Task: estimate the r²SCAN result for an O atom (bonded to 2 Zr at 2.00 to 2.20 Å and 1 W at 2.23 Å; 2.0 Å into the orthorhombic Hf0.5Zr0.5O2 from the electrode's outer plane that the polarization points towards) in a stack of orthorhombic Hf0.5Zr0.5O2 MIM structure (W(001) electrodes, O excess of 6.0 atoms/nm²) (remark: one small model of the interface; the stack has a lower, rebuilt form).
Answer: ground-state QTAIM charge of O -1.31 e and on-site electron population difference, core-hole state minus ground state, in bands within ~1 eV of E_F -0.02

Q: What does r2SCAN on r2SCAN+rVV10 geometries give for a surface O atom (bonded to 2 Si, and to C of the adsorbate; 1.8 Å below the adsorbate-free surface's top heavy atom) beside intact adsorbed CH2 on α-cristobalite SiO2(101) with 4.9 single silanols per nm² (coverage 0.61 per nm²) (remark: at best metastable, as a reacted form is lower)?
A: The ground-state QTAIM charge of O is -1.46 e and the O Bader charge (core-hole state, incl. hole charge) is -0.87 e.

Q: What does r²SCAN give for F on O's site in cubic Y2O3 in Ia-3 (charge +1, atom: O with 4 Y at 2.18 to 2.35 Å, 4.6 Å from the defect)?
A: The O Bader charge q (ground state) is -1.45 e and the change in O Bader charge relative to the perfect crystal is 0.02 e.

Q: What does r²SCAN give for Cl on O's site next to a vacancy of Zr in monoclinic ZrO2 in P21/c (charge -3, on the O site with 3 Zr at 2.05 to 2.16 Å)?
A: The atoms-in-molecules (AIM) charge of one oxygen atom 3.8 Å from the defect's center is -1.31 e and the atoms-in-molecules (AIM) charge of one zirconium atom 4.1 Å from the defect's center is 2.60 e.

Task: estimate the r²SCAN result for the gold interstitial (Au_i) in monoclinic HfO2 in P2_1/c (charge +3, atom: O with 1 Au at 1.99 Å and 3 Hf at 2.17 to 2.28 Å, 2.0 Å from the defect).
Answer: O Bader charge q (ground state) -1.12 e and change in O Bader charge relative to the perfect crystal 0.17 e

Q: What does r2SCAN on r2SCAN+rVV10 geometries give for an O atom (in C8H10O2Ru; bonded to C; one of 2 alike) of the adsorbed product of the step Ru(dmbd)(CO)3 → Ru(dmbd)(CO)2* + CO* (dmbd = 2,3-dimethylbutadiene) on clean Al(111) (0.91 nm⁻² coverage) (remark: the product may have lower forms)?
A: The ground-state QTAIM charge of O is -1.17 e, the O Bader charge (core-hole state, incl. hole charge) is -0.75 e and the Bader electron gain ΔN of the adsorbate in response to core ionization (overestimates the transferred charge) is 0.84.

Task: estimate the r²SCAN result for a hafnium vacancy complexed with an oxygen vacancy (V_Hf–V_O) in HfSiO4 in I4_1/amd (in the q = -2 charge state).
Answer: O Bader charge averaged over 2 atoms located 3.2 Å from the center of the defect -1.46 e, atoms-in-molecules (AIM) charge of one oxygen atom 3.3 Å from the defect's center -1.49 e, atoms-in-molecules (AIM) charge of one silicon atom 3.3 Å from the defect's center 3.19 e, O Bader charge averaged over 3 atoms located 3.4 Å from the center of the defect -1.47 e, atoms-in-molecules (AIM) charge of one silicon atom 3.4 Å from the defect's center 3.16 e and atoms-in-molecules (AIM) charge of one oxygen atom 3.5 Å from the defect's center -1.52 e

Q: What does r2SCAN on r2SCAN+rVV10 geometries give for a surface O atom (bonded to 3 Ti, and to Al of the adsorbate; level with the adsorbate-free surface's top heavy atom) beside intact adsorbed AlMe3 on TiN(111) covered by 2/3 ML O + 1/3 ML OH, both on the N sites that continue the bulk lattice (1.08 nm⁻² coverage) (remark: an idealized termination)?
A: The ground-state QTAIM charge of O is -1.42 e and the O Bader charge (core-hole state, incl. hole charge) is -0.90 e.

Task: estimate the r2SCAN on r2SCAN+rVV10 geometries result for a surface O atom (bonded to Al, and to Si of the adsorbate; level with the adsorbate-free surface's top heavy atom) beside intact adsorbed SiF4 on amorphous Al2O3 surface with F at an areal density of 7.2 atoms/nm² (0.90 nm⁻² coverage) (remark: one small patch, and a learned potential made the glass; the surface is metastable, as it has a lower form; at best metastable, as a reacted form is lower; a bond of the surface opens).
Answer: ground-state QTAIM charge of O -1.60 e and O Bader charge (core-hole state, incl. hole charge) -0.86 e

Task: estimate the r²SCAN result for indium-site tungsten complexed with an oxygen self-interstitial (W_In–O_i) in InGaZnO4 in P2/m (Ga and Zn ordered in rows, charge +1, on the In site with 6 O at 2.17 to 2.23 Å, atom: O with 1 W at 1.99 Å, 2 In at 2.08 Å and 4 O at 2.29 to 2.39 Å, part of the defect).
Answer: O Bader charge q (ground state) -1.11 e

Task: estimate the r2SCAN on r2SCAN+rVV10 geometries result for an O atom (in ClMoO2; bonded to Mo) of reacted MoO2Cl2 (split into ClMoO2 (on F, O and Zn) and Cl (on Zn)) on fluorinated wurtzite ZnO(10-10), with 11.9 F per nm² (coverage 0.75 per nm²) (remark: the surface is metastable, as it has a lower form; other products may be lower).
Answer: ground-state QTAIM charge of O -0.71 e

Task: estimate the r2SCAN on r2SCAN+rVV10 geometries result for a surface O atom (bonded to 3 Ru, and to Hf of the adsorbate; 0.1 Å above the adsorbate-free surface's top heavy atom) beside intact adsorbed Hf(OMe)4 on Ru(0001), with a quarter layer of O in hcp hollows (2×2) (coverage 0.99 per nm²).
Answer: ground-state QTAIM charge of O -1.02 e and O Bader charge (core-hole state, incl. hole charge) -0.73 e

Task: estimate the r²SCAN result for oxygen-site tellurium (Te_O) in β-Ga2O3 in C2/m (charge 0, on the O site with 3 Ga at 1.84 to 1.94 Å, atom: O with 4 Ga at 1.87 to 2.13 Å, 4.3 Å from the defect).
Answer: O Bader charge q (ground state) -1.31 e and change in O Bader charge relative to the perfect crystal 0.00 e

Q: What does r²SCAN give for an oxygen vacancy (V_O) in MgO (charge 0, atom: O with 6 Mg at 2.10 to 2.11 Å, 3.0 Å from the defect) (remark: leaves out electrons in basins with no nucleus)?
A: The O Bader charge q (ground state) is -1.68 e and the change in O Bader charge relative to the perfect crystal is -0.01 e.

Q: What does r²SCAN give for an O atom (bonded to 3 Hf at 2.06 to 2.07 Å; 4.1 Å into the amorphous HfO2 from the electrode's outer plane) in a stack of amorphous HfO2 film with TiN(001) top and bottom electrodes (remark: one small model of the interface; the stack has a lower, rebuilt form)?
A: The ground-state QTAIM charge of O is -1.34 e and the on-site electron population difference, core-hole state minus ground state, in bands within ~1 eV of E_F is 0.00.

Task: estimate the r²SCAN result for an oxygen vacancy complexed with a strontium vacancy (V_O–V_Sr) in tetragonal SrTiO3 (charge 0, on the O site with 2 Ti at 1.96 Å and 4 Sr at 2.67 to 2.85 Å).
Answer: O Bader charge averaged over 2 atoms located 2.4 Å from the center of the defect -1.27 e, O Bader charge averaged over 2 atoms located 2.5 Å from the center of the defect -1.27 e, Ti Bader charge averaged over 2 atoms located 2.6 Å from the center of the defect 2.20 e, atoms-in-molecules (AIM) charge of one strontium atom 3.1 Å from the defect's center 1.62 e, atoms-in-molecules (AIM) charge of one oxygen atom 3.2 Å from the defect's center -1.25 e and atoms-in-molecules (AIM) charge of one oxygen atom 3.4 Å from the defect's center -1.32 e

Task: estimate the r²SCAN result for nitrogen on the oxygen site complexed with oxygen on the nitrogen site (N_O–O_N) in sinoite (Si2N2O) (charge -2, atom: O with 3 Si at 1.76 to 2.27 Å, part of the defect).
Answer: O Bader charge q (ground state) -1.62 e and change in O Bader charge relative to the perfect crystal 0.02 e

Task: estimate the r2SCAN on r2SCAN+rVV10 geometries result for an O atom (bonded to C and Si, and to Cu of the surface; one of 2 alike) of intact adsorbed Si(nPr)(OMe)3 on clean Cu(111) (0.67 nm⁻² coverage).
Answer: ground-state QTAIM charge of O -1.38 e, O Bader charge (core-hole state, incl. hole charge) -0.82 e and Bader electron gain ΔN of the adsorbate in response to core ionization (overestimates the transferred charge) 0.30

Task: estimate the r2SCAN on r2SCAN+rVV10 geometries result for an O atom (in OH; bonded to H, and to 3 Ta of the surface) of reacted H2O (split into OH (on Ta) and H (on Ta)) on bare Ta(110) (coverage 0.81 per nm²) (remark: other products may be lower).
Answer: ground-state QTAIM charge of O -1.39 e, O Bader charge (core-hole state, incl. hole charge) -0.96 e and Bader electron gain ΔN of the adsorbate in response to core ionization (overestimates the transferred charge) 0.41

Q: What does r²SCAN give for an O atom (bonded to 3 Ti at 1.88 to 2.05 Å; bonded to the added Ti; 1.8 Å into the monoclinic ZrO2(010) from the electrode's outer plane) at Ti on Zr's site (3.0 Å into the monoclinic ZrO2(010) from the electrode's outer plane) in a stack of m-ZrO2(010) with TiN(001) top and bottom electrodes and 5.5 additional O atoms per nm² (remark: one small model of the interface)?
A: The ground-state QTAIM charge of O is -1.14 e and the on-site electron population difference, core-hole state minus ground state, in bands within ~1 eV of E_F is 0.00.

Q: What does r²SCAN give for indium-site tungsten complexed with an indium vacancy (W_In–V_In) in bixbyite In2O3 in Ia-3 (charge state 0, on the In site with 6 O neighbors at 2.18 Å and the In site with 6 O neighbors at 2.13–2.23 Å)?
A: The atoms-in-molecules (AIM) charge of one oxygen atom 3.0 Å from the defect's center is -1.24 e, the atoms-in-molecules (AIM) charge of one oxygen atom 3.1 Å from the defect's center is -1.24 e, the atoms-in-molecules (AIM) charge of one indium atom 3.2 Å from the defect's center is 1.93 e, the atoms-in-molecules (AIM) charge of one oxygen atom 3.5 Å from the defect's center is -1.23 e, the O Bader charge averaged over 2 atoms located 3.9 Å from the center of the defect is -1.25 e and the In Bader charge averaged over 2 atoms located 4.4 Å from the center of the defect is 1.94 e.

Q: What does r²SCAN give for LiNbO3 in R3c (crystallizing in a LiNbO3-type lattice)?
A: The Bader charge of O (on the site beside 2 Nb and 2 Li) is -1.25 e, the Bader charge of Nb (on the site beside 6 O) is 2.85 e and the Bader charge of Li (on the site beside 6 O) is 0.90 e.

Q: What does r2SCAN on r2SCAN+rVV10 geometries give for an O atom (bonded to C and Ta; one of 5 alike) of gaseous pentaethoxotantalum (Ta(OEt)5) (in the isolated-molecule limit)?
A: The ground-state QTAIM charge of O is -1.17 e, the O Bader charge (core-hole state, incl. hole charge) is -0.69 e and the spread of the O 1s initial-state shifts across like atoms (highest minus lowest) is 0.24 eV.

Q: What does r2SCAN on r2SCAN+rVV10 geometries give for an O atom (in C2F3O2; bonded to C, and to Si of the surface; one of 2 alike) of reacted CF3COOH (split into C2F3O2 (on Si) and H (on Si)) on bare Si(100) slab with p(2×2) dimer buckling (0.85 nm⁻² coverage) (remark: other products may be lower)?
A: The ground-state QTAIM charge of O is -1.30 e, the O Bader charge (core-hole state, incl. hole charge) is -0.79 e, the Bader electron gain ΔN of the adsorbate in response to core ionization (overestimates the transferred charge) is 0.37 and the spread of the O 1s initial-state shifts across like atoms (highest minus lowest) is 0.18 eV.